Calculated properties

compound & symmetry & system & functional & remark & κ$_{lat}$(200 K) [W/m·K] & κ$_{lat}$(400 K) [W/m·K] & κ$_{lat}$(600 K) [W/m·K] \\
\hline
4H-SiC & P63mc & Au on Si's site, 4H polytype, hexagonal (h) Si site, charge -1, 2 unpaired electrons, no free-carrier scattering, 1e20 defects/cm³, averaged over directions & HSE06 (partly with r2SCAN force constants) + T-matrix and Boltzmann transport & the same calculation in r2SCAN missed its lab check on dopants that give free carriers; the defect's scattering is probably a little low; leaves out scattering by the defect's spin or reorientation; from a small supercell, whose images affect the defect strongly; the force constants are rough & 127 & 87.7 & 69.0 \\
cubic diindium trioxide & - & substitutional erbium on the indium site, C2-symmetric In site, neutral, 1e20 defects/cm³ & PBEsol (partly with r2SCAN force constants) + T-matrix and Boltzmann transport & the same calculation in r2SCAN missed its lab check & 20.5 & 8.92 & 5.95 \\